Simulation summary

PBEsol run on Ga4PSb2As (Pm) finished: average distance from the Ga site to its 4 nearest neighbors = 2.526 Å